Calculated properties

Within transition-state theory on ωB97M-V//r2SCAN+rVV10, the reaction Mo(CO)5* + H2 → Mo(CO)5(H2) (which leaves the surface) on β-Si3N4(0001) with 6.0 OH and 6.0 NH per nm², carrying the product of Mo(CO)6 → Mo(CO)5* + CO (1.50 nm² cell, gas at 10 Pa) (remark: not checked against measurements; the saddle may be that of another motion; the slab has a lower form) is found to have an Arrhenius parameter E_a for the rate constant from the adsorbed state at 250 °C of 0.60 eV, a log10 of the first-order rate constant for reaction of the adsorbed species, in s⁻¹, at 250 °C of 7.0, a log k_b (base 10, backward reaction, s⁻¹) at 250 °C of 7.6 and a log10 γ (γ = reaction probability per collision) at 250 °C of -6.0.
gaseous VO(OH)2 (name: dihydroxooxovanadium) was studied in ωB97M-V//ωB97X-D3(BJ) (remark: not checked against measurements; unsure, as CCSD(T) disagrees), where its first vertical ionization energy equals 9.33 eV.
the third saddle point along the reaction path for W–O bond rupture by H2SO4 in water-solvated WO2(OH)-OWO2OH (cluster model for WO3) (3 further explicit waters, etchant at 1 mol/L, its parts already together, a path on which the metal first binds the new group; at this point: W-O breaks) was studied in B3LYP-D4/C-PCM, where its internuclear distance of the scissile W–O bond to the leaving group equals 3.196 Å and its unsigned wavenumber of the imaginary mode equals 61 cm-1.
Within PBEsol ΔSCF on r2SCAN+rVV10 geometries, an Al atom (bonded to 3 Cl, and to O of the surface) of intact adsorbed AlCl3 on dried amorphous SiO2, with strained, exposed Si and 1.4 free OH per nm² (coverage 0.69 per nm²) (remark: its lab check passed, but had no case like this; one small patch, and a learned potential made the glass; the surface is metastable, as it has a lower form; its calibration, in a metal, may not carry over; at best metastable, as a reacted form is lower) is found to have a BE(Al 2p3/2) relative to E_vac of the surface prior to adsorption (single-line experimental calibration) of 80.57 eV.
Within HSE06, Cu on Si's site in Si2N2O [Cmc21] (charge -2, spin 1/2, about C1 symmetry, nucleus: N with 2 Si at 1.65 Å and 1 Cu at 1.96 Å, 1.96 Å from the atom with the most spin) is found to have a smallest-magnitude principal value of the ¹⁴N hyperfine tensor of 18.9 MHz, a ¹⁴N principal hyperfine coupling constant (middle by magnitude) of 19.0 MHz, a largest-magnitude principal component of the nitrogen-14 hyperfine interaction of 28.9 MHz and a core-polarization correction to the ¹⁴N Fermi-contact hyperfine coupling of -2.52 MHz.
An O atom (bonded to 3 Ga; 3.75 Å from the defect) at interstitial H (charge -1; as a hydroxyl; nearest metals Ga at 2.5 Å, Ga at 2.5 Å, Ga at 2.6 Å, Ga at 2.7 Å and Ga at 2.7 Å) in amorphous Ga2O3 was studied in r2SCAN (remark: such values missed their lab check; a learned potential made the glass; metals trap two of the electrons, and in HSE06 such forms are almost never as stable as charge +1; includes a lasting rearrangement of the glass), where its nuclear quadrupole coupling constant C_Q of ¹⁷O equals 5.97 MHz and its η_Q equals 0.24.
Within r2SCAN+rVV10//rev-vdW-DF2, the reaction Ru(C2H5)Cp(CO)2* → Ru(C2H5)Cp(CO)* + CO* on Ru(0001) precovered with 5.0 C2H5 per nm² (1.59 nm² cell) (remark: the same calculation in rev-vdW-DF2 missed its lab check on clean surfaces' barriers; the layer rearranges into a higher form than its reference, and a lower one may exist; the search may have missed a lower arrangement of the layer) is found to have an E_a from the adsorbed reactant of 0.65 eV and a transition-state level on the energy profile, with the gas-phase reactant as zero of -0.96 eV.
gaseous CoCp(CO)(NCMe) (NCMe: acetonitrile) was studied in ωB97M-V//PBE0-D3(BJ) (remark: a ground state's spin is unsure), where its spin multiplicity 2S+1 of the electronic ground state equals 1.
SiH4 adsorbed on GaN(10-10), with one NH2 on each top Ga and one H on each top N (coverage 1.01 per nm², intact) was studied in r2SCAN+rVV10, where its smallest interatomic distance between non-bonded adsorbate Si and surface N atoms equals 3.14 Å and its largest Si-H bond length change, adsorbed minus free molecule equals 0.008 Å.
Within CCSD(T) with measured sublimation enthalpies and rev-vdW-DF2's formation energy of the solid, the reaction 2 Ni(Me-amd)2(g) + 1/2 Si2H6(g) → Ni2Si(s) + 4 CH3CHNCH3(g) + 4 HCN(g) + 7/2 H2(g) (Me-amd: N,N'-dimethylacetamidinate) is found to have an enthalpy of reaction at 298 K of 2.38 eV.
Within RPBE on r2SCAN geometries, Co_N in MoN [Pnma, #62] (rich limits set by the pure elements or spontaneous vacancies, ignoring other compounds) (remark: not checked against measurements; the perfect host can distort, which makes this less sure) is found to have a defect formation energy of dissolved Co, Mo-rich chemical potentials, bulk Co reference of 3.19 eV and a defect formation energy of dissolved Co, N-rich chemical potentials, bulk Co reference of 3.63 eV.
the cathodic half-reaction converting [Co(OH)2(H2O)4]⁺ to neutral [Co(OH)2(H2O)4] in aqueous media was studied in ωB97M-V/C-PCM//B3LYP-D4 with no outer waters and a literature proton hydration energy (remark: the same calculation in ωB97M-V/SMD missed its lab check), where its standard reduction potential vs. SHE equals 1.25 V.
the gas-phase protolysis NbF5 + CH3CH(CH3)OH → Nb(CH3CH(CH3)O)F4 + HF was studied in ωB97M-V//ωB97X-D3(BJ), where its κ_Eckart (highest TS, 100 °C) equals 1, its κ_Eckart (highest TS, 200 °C) equals 1, its κ_Eckart (highest TS, 300 °C) equals 1 and its κ_Eckart (highest TS, 400 °C) equals 1.
the first intermediate in the aqueous oxidation of the Ge-Si bond of Ge(SiH3)2F-SiH3 (a cluster model of SiGe) by HO2⁻ (3 further explicit waters, etchant at 1 mol/L, multistep oxidation; at this point: with the bond whole) was studied in B3LYP-D4/C-PCM, where its internuclear distance of the scissile Ge–Si bond to the leaving group equals 2.760 Å.
gaseous Al(CF3)Cl (name: chloro(trifluoromethyl)aluminium) was studied in binary-encounter-Bethe (BEB) theory on Hartree-Fock orbitals with an ωB97M-V threshold (remark: not checked against measurements), where its Maxwellian electron-impact ionization rate coefficient at T_e = 2 eV equals 2.2e-16 m³/s, its Maxwellian electron-impact ionization rate coefficient at T_e = 3 eV equals 1.6e-15 m³/s, its Maxwellian electron-impact ionization rate coefficient at T_e = 5 eV equals 1e-14 m³/s and its Maxwellian electron-impact ionization rate coefficient at T_e = 10 eV equals 5.7e-14 m³/s.
Within RPBE, Ti segregant at the O-terminated Ir(111)/SiO2(0001) coincidence interface (SiO2 as α-quartz) (one solute atom per 0.83 nm², matched at 13:4 surface cells, rotated by 13.9°, SiO2 strained by -0.4% and -0.4%) (remark: not checked against measurements; an idealized interface, with no sites tried inside the SiO2; the partner has distorted) is found to have a lowest segregation energy, referenced to a substitutional site in bulk Ir (negative values favour segregation) of -2.36 eV.
Within RPA+rSE@PBEsol//r2SCAN+rVV10, MoO2Cl2 adsorbed on the hydroxylated (-111) surface of monoclinic HfO2 carrying 2.3 terminal OH, 2.3 bridging OH and 2.3 H2O per nm² (coverage 0.76 per nm², intact) (remark: not checked against measurements; a bond of the surface opens) is found to have an electronic adsorption energy ΔE_ads, exothermic negative of -2.48 eV.
The reaction Si-H* + Zr(NMe2)4 → Si-Zr(NMe2)3* + HNMe2 (ligand exchange on a hydrogen-ended surface) on H-terminated Si(100)-(2×1) with one H per dimer atom (1.18 nm² cell) was studied in transition-state theory on HSE06-D3(BJ)//r2SCAN+rVV10 (remark: not checked against measurements), where its log10 of the rate coefficient in s⁻¹ for crossing the barrier out of the adsorbed state at 100 °C equals 6.0, its log10 of the rate coefficient in s⁻¹ for crossing the barrier out of the adsorbed state at 200 °C equals 7.3, its log10 of the rate coefficient in s⁻¹ for crossing the barrier out of the adsorbed state at 300 °C equals 8.2 and its log10 of the rate coefficient in s⁻¹ for crossing the barrier out of the adsorbed state at 400 °C equals 8.7.
Within DD-PBE0 on HSE06 geometries, V_Sn in rutile SnO2 [P4_2/mnm, #136] (charge -3, spin 1/2, about C1 symmetry, nucleus: Sn with 6 O at 2.04 to 2.08 Å, 3.97 Å from the atom with the most spin) (remark: the isotropic part lacks core polarization) is found to have an a_iso(¹¹⁹Sn) of 21.1 MHz and an axial component b of the tin-119 hyperfine tensor (A∥ = A_iso + 2b) of -0.31 MHz.
Within r2SCAN+rVV10 on rescaled r2SCAN geometries, the N–vacancy complex in Pt [Fm-3m, #225] (N next to 4 Pt, including the vacancy's formation, N taken from NH3 with release of H2) (remark: not checked against measurements; run without spin, though r2SCAN would give the crystal moments; a site further from the vacancy may bind it more) is found to have a dissolution energy neglecting zero-point vibrations of 3.55 eV and a solution energy with zero-point vibrational energy (ZPVE) evaluated at the r2SCAN level of 3.15 eV.
Within r2SCAN+rVV10, one W atom on substrate-free monolayer 1H-WSe2 with an isolated O_Se point defect in the top Se sublayer (at the transition state for passing through) (remark: the top is a crossing of two electronic states) is found to have a height relative to the layer mid-plane (negative below) of -2.98 Å, a Bader charge of W of 0.60 e, a Hirshfeld magnetic moment of W of 2.97 μ_B, a net spin moment of 4 μ_B, a nearest-neighbor W–Se distance of 2.38 Å and a minimum W-W distance of 2.96 Å.
Within RPBE + transition-state theory with a kT/h prefactor, a near-interface N dangling bond back-bonded to three Ga atoms in HfO2/GaN(0001) (1.1 Å into the GaN from interface 2, the N face, (000-1), of GaN against HfO2, total charge 0, reaction: N• + H2 → N-H + H) (remark: one path at one site in one model; the released atom ends up bonded, not free; no saddle lies above both ends; not checked against measurements) is found to have a log10(k_rev/s⁻¹) with zero-point energy correction at 125 °C of 2.7 and a log10(k_rev/s⁻¹) with zero-point energy correction at 400 °C of 7.1.
Within r2SCAN, an In atom (bonded to 5 O; to 6 O without the defect; 3.84 Å from the defect) at interstitial H (charge -1; as H on metal; nearest metals Ga at 1.5 Å, Ga at 2.5 Å, Zn at 2.8 Å, Ga at 3.3 Å and Ga at 3.4 Å) in amorphous InGaZnO4 with a low mass density of 5.53 g cm⁻³ (remark: not checked against measurements; a learned potential made the glass; usually not the lowest form at this charge; includes a lasting rearrangement of the glass; without the cell's charged background, about 0.2 eV higher per unit of positive charge; with the core hole its sign may differ) is found to have an In 1s BE shift (initial state only) vs. mean In BE of the defect-free film of 0.37 eV and a ΔE_B(In 1s, initial state) with respect to the same site in the defect-free cell of -0.02 eV.
A C atom (bonded to 3 H and Al; one of 4 alike) of gaseous isopropoxodimethylaluminium dimer ([AlMe2(OiPr)]2) (isolated molecule) was studied in PBEsol ΔSCF on r2SCAN+rVV10 geometries (remark: its lab check passed, but lacked some of these elements), where its vacuum-referenced C 1s core-level binding energy calibrated against one experimental peak equals 289.01 eV and its C 1s XPS peak shift in binding energy, referenced to C with 4 bonded H neighbours in CH4 vapour equals -1.83 eV.
Within HSE06 on r2SCAN+rVV10 geometries, tetragonal (P42/nmc) HfO2:Ba with Ba at a cation-site fraction of 3.12% and compensating V_O at an O-site fraction of 1.56% (clamped to the polar phase's (001) plane at 0% biaxial strain, in its own lowest orientation, one quasi-random Hf31BaO63 cell) (remark: the same calculation in r2SCAN+rVV10 missed its lab check; the tetragonal cell is distorted, and is tetragonal only on average) is found to have an energy referenced to the polar Pca21 film of 68.8 meV per formula unit.
Within DD-RSH-CAM, Br_O in α-Al2O3 is found to have a shortest Br–O bond length, q = +3 of 1.78 Å, a Br displacement from the ideal lattice site, charge state +3 of 0.78 Å, a shortest Br–Al bond length, q = +1 of 2.19 Å, a Br displacement from the ideal lattice site, charge state +1 of 0.18 Å, a shortest Br–Al bond length, q = -1 of 2.21 Å and a Br displacement from the ideal lattice site, charge state -1 of 0.20 Å.
Within r2SCAN on r2SCAN+rVV10 geometries, a surface Mo atom (bonded to O and 10 Mo, and to 2 C of the adsorbate; 0.9 Å below the adsorbate-free surface's top heavy atom) beside intact adsorbed CoCp(CO)2 on Mo(110)-(2×1) with 0.5 ML of O in threefold hollow sites (coverage 0.89 per nm²) is found to have a Bader effective charge of molybdenum in the ground state of 0.84 e and a Bader charge of Mo with the core hole (hole charge included) of 0.36 e.
A Zn atom (bonded to 4 O; 3.13 Å from the defect) at interstitial H (charge -1; as H on metal; nearest metals Zn at 1.7 Å, Zn at 1.7 Å, Zn at 2.8 Å, Ga at 2.8 Å and Zn at 3.1 Å) in amorphous ternary oxide containing gallium and zinc in a mole ratio of 1 to 2 was studied in r2SCAN (remark: such values missed their lab check; a learned potential made the glass; usually not the lowest form at this charge), where its QCC C_Q for Zn-67 equals 30.7 MHz and its η_Q equals 0.31.
a freestanding rutile-type TiO2 (P42/mnm) nanosheet with (110) faces and a thickness of 4 cation layers (2×1 cell, with 1 NH3 taken up on each face per 38 Å² cell) was studied in one-shot HSE06 on r2SCAN+rVV10 orbitals and geometries (remark: not checked against measurements; sensitive to the arrangement of H; the k-mesh can miss a band edge), where its IP (average of both sides) equals 6.51 eV.
Within r2SCAN+rVV10, a single Ir self-adatom on Ir(111) under 3% biaxial tension is found to have an energy in the hcp hollow less that in the fcc hollow of -0.148 eV.
Within LDA, the layered Ruddlesden-Popper perovskite Sr4Ti3O10 (stress-free, space group Cmce, the ideal Ruddlesden-Popper cell's axes a ≤ b, single domain at 0 K and fixed strain) (remark: the same calculation in r2SCAN+rVV10 missed its lab check; the soft mode is very sensitive to the pseudopotentials) is found to have a dielectric constant along b between fields of ±1 MV/cm of 135, a field-induced polarization along b at 1 MV/cm of 11.89 μC/cm² and a stored energy density at 1 MV/cm along the b axis of 5.03 J/cm³.
Within PBE0-D3(BJ)/SMD//B3LYP-D4, the aqueous-phase oxidation of GeH2(OH)-TeGeH3 (a model cluster for GeTe) with Br2 at the Ge-Te bond (3 further explicit waters, etchant at 1 mol/L, multistep oxidation) (remark: this method missed its lab check) is found to have a ΔG_RC relative to isolated reactants (T = 25 °C) of 16.9 kJ mol⁻¹, a Gibbs energy change on forming the intermediate (bond not yet broken) from the isolated reactants at 25 °C of -70.9 kJ mol⁻¹ and a relative Gibbs energy of the post-reaction complex (25 °C, separated reactants as zero) of -149.1 kJ mol⁻¹.